Calculations on half-Heusler ZrCoAs with PBE yield a mass per unit volume of 7.506 g/cm3, a mean nearest-neighbor separation of 2.529 Å, a cell parameter a of 5.840 Å and an As-site bond length averaged over the 4 nearest neighbours of 2.529 Å.